DFT results

[DFT (r2SCAN)] Al1 Cu1 Te2 (I4̄2d): lattice constant a = 6.046 Å, lattice constant c = 11.99 Å [expt.: a = 5.96 Å (chalcopyrite, 300 K)]